{"compound": "an O vacancy near the interface of Al2O3 on GaN(0001)", "system": "4.8 Å into the amorphous Al2O3 from interface 1, the Ga face, (0001), of GaN against Al2O3, at a site bonded to 3 Al", "method": "TASK", "remark": "one site in one model; a metastable level in HSE06; not converged with the cell's size; a lower structure may be missing; the same calculation in HSE06 missed its lab check", "defect transition level (+2/+1) above E_V of GaN [eV]": 1.52}
{"compound": "an O vacancy near the interface of SiO2 on GaN(1-100)", "system": "4.3 Å into the amorphous SiO2 from interface 2, at a site bonded to 2 Si", "method": "HISS", "remark": "one site in one model; a metastable level in HSE06; the same calculation in HSE06 missed its lab check", "defect transition level (+1/0) above E_V of GaN [eV]": 2.20}